DFT results

Mg3Hf4Zr2 (P-1), at 1 GPa
functional: SG4
DOS near E_F (about ±0.2 eV): 0.578 states/eV per atom

NbPd (Pmma, #51), on the lattice of VPd
functional: HSE06
DOS near E_F (about ±0.2 eV): 0.542 states/eV per atom
mean Fermi speed: 5.668 10⁵ m/s

CaLa2Zn (P4/mmm), +1.6% biaxial strain in the (100) plane, other dimensions held
functional: MS-PBEl
DOS near E_F (about ±0.2 eV): 1.070 states/eV per atom
mean Fermi speed: 2.499 10⁵ m/s
strain energy per atom: 2.550 meV atom⁻¹
avg. in-plane stress (+ = tension): 0.822 GPa

AlTe (P6₃/mmc, #194)
functional: mTASK
DOS near E_F (about ±0.2 eV): 0.172 states/eV per atom
mean Fermi speed: 6.754 10⁵ m/s

In₃Ga₂AsBi₄ (Imm2, #44), on the lattice of In3Ga2AsSb4
functional: r2SCAN
DOS near E_F (about ±0.2 eV): 0.035 states/eV per atom

Ca₂Ag₃ (Immm, #71)
functional: BEEF-vdW
DOS near E_F (about ±0.2 eV): 0.474 states/eV per atom

BaCuSn (P4/nmm, #129)
functional: PBEsol
DOS near E_F (about ±0.2 eV): 0.625 states/eV per atom
shear modulus (VRH average): 15.18 GPa
Young's modulus (Voigt–Reuss–Hill average): 39.76 GPa
elastic stiffness constant C11: 81.80 GPa
elastic stiffness constant C12: 19.19 GPa
elastic stiffness constant C13: 18.79 GPa

Mg2Ge (P-62m)
functional: rSCAN
DOS near E_F (about ±0.2 eV): 0.190 states/eV per atom

Zr₃Ni₂Ga (P4/mmm, #123)
functional: WC
DOS near E_F (about ±0.2 eV): 0.859 states/eV per atom

PdIn2 (I4/mcm), -1.6% biaxial strain in the (100) plane
functional: vdW-DF-cx
DOS near E_F (about ±0.2 eV): 0.388 states/eV per atom

B2 YIr (Pm-3m)
functional: r2SCAN+rVV10
remark: doubtful
DOS near E_F (about ±0.2 eV): 0.210 states/eV per atom
mean Fermi speed: 2.313 10⁵ m/s
directionally averaged bare plasma frequency: 3.175 eV

TiRuCuSn (I4̄m2, #119)
functional: LDA
DOS near E_F (about ±0.2 eV): 0.991 states/eV per atom
mean Fermi speed: 1.735 10⁵ m/s

CdTi₄SnC₂ (P6̄m2, #187)
functional: PBEsol
DOS near E_F (about ±0.2 eV): 0.417 states/eV per atom
shear modulus (VRH average): 89.99 GPa
Young's modulus (Voigt–Reuss–Hill average): 221.6 GPa
elastic stiffness constant C11: 287.8 GPa
elastic stiffness constant C12: 80.14 GPa
elastic stiffness constant C13: 63.08 GPa

Ru₃Si (Fm3̄m, #225)
functional: BLYP
DOS near E_F (about ±0.2 eV): 1.369 states/eV per atom
mean Fermi speed: 2.366 10⁵ m/s
degree of spin polarisation around E_F: 7.36 %
largest local magnetic moment (spin contribution): 0.939 μB

FeB-type ZrGe
functional: PBEsol
DOS near E_F (about ±0.2 eV): 0.239 states/eV per atom

TiW3 (P4/mmm)
functional: HISS
DOS near E_F (about ±0.2 eV): 0.676 states/eV per atom
mean Fermi speed: 6.000 10⁵ m/s

Ti₃MoSi₂ (Fmm2, #42), +1% uniaxial strain along [010]
functional: r2SCAN+SOC
DOS near E_F (about ±0.2 eV): 0.738 states/eV per atom
strain energy per atom: 1.388 meV atom⁻¹
axial stress under uniaxial loading (tensile positive): 2.884 GPa

YNi₂P₂ (P3̄m1, #164), on the lattice of ScNi2P2
functional: WC
DOS near E_F (about ±0.2 eV): 0.681 states/eV per atom

TiMo5RuAg (Pmm2)
functional: PBEsol
DOS near E_F (about ±0.2 eV): 0.954 states/eV per atom
shear modulus (VRH average): 81.44 GPa
Young's modulus (Voigt–Reuss–Hill average): 219.8 GPa
Voigt-Reuss-Hill Poisson ratio ν_VRH: 0.349
longitudinal wave speed c_L in a polycrystal: 5.929 km/s
polycrystalline shear wave velocity: 2.852 km/s

GaB₂ (P6/mmm, #191)
functional: r2SCAN
DOS near E_F (about ±0.2 eV): 0.147 states/eV per atom

L12 Pt₃In (Pm3̄m, #221), +1.6% biaxial strain in the (111) plane, other dimensions held
functional: HSE06
DOS near E_F (about ±0.2 eV): 0.597 states/eV per atom
mean Fermi speed: 4.839 10⁵ m/s
strain energy per atom: 12.06 meV atom⁻¹
avg. in-plane stress (+ = tension): 7.116 GPa

1T-TaSe₂
functional: r2SCAN+D3(BJ)
DOS near E_F (about ±0.2 eV): 0.511 states/eV per atom
mean Fermi speed: 5.288 10⁵ m/s

ZrTiNb₂N₂ (Pm, #6), on the lattice of ZrTiMo2N2
functional: WC
DOS near E_F (about ±0.2 eV): 0.422 states/eV per atom

Cu6Ga2N (Fm-3m)
functional: r2SCAN
remark: doubtful
DOS near E_F (about ±0.2 eV): 0.385 states/eV per atom